Simulation summary

formula  system  method  remark  core-level Ir 4f7/2 binding energy (from the Fermi level, calibrated to one measured line) [eV]  core-level Ir 4f7/2 binding-energy shift (relative to the substrate's own line) [eV]
uncovered (111) face of iridium  surface Ir atom (bonded to 9 Ir, and to O of the adsorbate; 0.1 Å above the adsorbate-free surface's top heavy atom) beside intact adsorbed MoO2Cl2, coverage 0.98 per nm²  RPBE ΔSCF on r²SCAN+rVV10 geometries  its lab check passed, but had no case like this; partly dissociated, with a bond stretched by over 18%; at best metastable, as a reacted form is lower  60.76  -0.05